First-principles data

Task: estimate the rev-vdW-DF2 result for *CH3N(CH3)CH2CHNCH → *N(CH3)2 + *CH2CHNCH on the Al-terminated (100) facet of NiAl (remark: this method missed its lab check).
Answer: forward barrier Ea,fwd, referenced to the adsorbed reactant 0.78 eV

Task: estimate the LAK on r2SCAN geometries result for ZnO (P63mc) with Mn on 1.39% of the Zn sites (5.9×10²⁰ cm⁻³) (periodic array of neutral dopants, at the undoped r2SCAN lattice, no spin-orbit coupling) (remark: not checked against measurements).
Answer: calculated E − E_VBM of the second-lowest majority-spin impurity band in the gap, band average 0.83 eV, calculated lower edge of the second-lowest majority-spin in-gap impurity band relative to the valence band maximum 0.81 eV, calculated upper edge of the second-lowest majority-spin in-gap impurity band relative to the VBM 0.85 eV, filling of the second-lowest majority-spin impurity band in the gap 100 %, fraction of the second-lowest majority-spin impurity band in the gap localized on Mn 67 % and 2nd-lowest majority-spin in-gap IB weight on Mn's neighbors 22 %